Computed values

We ran PET-MAD-S 1.6 (machine-learned potential) on GaSc2B2P4N (space group Imm2) and found that its E_f is -0.67 eV per atom.

We ran MACE-MPA-0 (machine-learned potential) on TiV5Cr2 (space group I4/mmm) and found that its E_f is 0.02 eV per atom.

When ZrAuSn (space group P63/mmc) is calculated with PBEsol, the E_f is -0.51 eV per atom.

When SnGe4SSe4 (space group R3m) is calculated with HSE06 (remark: doubtful: it includes the strain energy of another functional's geometry), the E_f is -0.21 eV per atom.

When Sc2CdGa2 (space group P4/mbm) is calculated with HSE06 (remark: doubtful: it relaxed to a cell whose proportions differ from the given one's by over 8%), the E_f is -0.57 eV per atom.

When Ba2SrY3Ag3In3 (space group Imm2) is calculated with PBEsol, the E_f is -0.26 eV per atom.

We ran LDA on AgFeRh4Al2 (space group P4/mmm) (remark: doubtful: it includes the strain energy of another functional's geometry) and found that its E_f is -0.46 eV per atom.

We ran MACE-MPA-0 (machine-learned potential) on AgCuIn2S4 (space group Ama2) and found that its E_f is -0.44 eV per atom.

When Pd5AuCd2 (space group I4/mmm) is calculated with PBEsol, the E_f is -0.26 eV per atom.

When Fe2Pt3Co7 (space group C2/m) is calculated with SevenNet-l3i5 (machine-learned potential), the E_f is -0.11 eV per atom.

When CaPd3B (space group Pm-3m) is calculated with PBEsol, the E_f is -0.56 eV per atom.

When Hf2NiAl3 (space group R-3m) is calculated with HSE06, the E_f is -0.56 eV per atom.

We ran PET-OMat-S (machine-learned potential) on TlSbSe2 (space group R-3m) and found that its E_f is -0.36 eV per atom.

We ran HSE06 on MgIrRuNiC (space group Pmmm) and found that its E_f is -0.11 eV per atom.

When GdRu2GeC (space group Cmcm) is calculated with r2SCAN (remark: doubtful: it includes the strain energy of another functional's geometry), the E_f is -0.55 eV per atom.

We ran MS-B86bl on In2Cu2BiSb (space group P-4m2) (remark: doubtful: it includes the strain energy of another functional's geometry) and found that its E_f is 0.04 eV per atom.

We ran HSE06 on Ag2HgSiSeTe3 (space group P1) (remark: doubtful: it includes the strain energy of another functional's geometry) and found that its E_f is -0.15 eV per atom.

We ran PBEsol on HgPb4S5 (space group R-3m) and found that its E_f is -0.44 eV per atom.

When In3AlAs2Sb2 (space group Pmm2) is calculated with HSE06 (remark: doubtful: it includes the strain energy of another functional's geometry), the E_f is -0.31 eV per atom.

When MgSc3Rh3Zn2 (space group Amm2) is calculated with WC (remark: doubtful: it includes the strain energy of another functional's geometry), the E_f is -0.66 eV per atom.

We ran PET-OMat-S (machine-learned potential) on IrCo4 (space group I4/m) and found that its E_f is 0.04 eV per atom.

When Zr5AlC2 (space group P-6m2) is calculated with optB88-vdW (remark: doubtful: it includes the strain energy of another functional's geometry), the E_f is -0.63 eV per atom.

When Be2Mg3Se2Te3 (space group R3m) is calculated with PBEsol, the E_f is -0.67 eV per atom.

We ran optPBE-vdW on InSn2Sb3 (space group Cm) (remark: doubtful: it includes the strain energy of another functional's geometry) and found that its E_f is 0.10 eV per atom.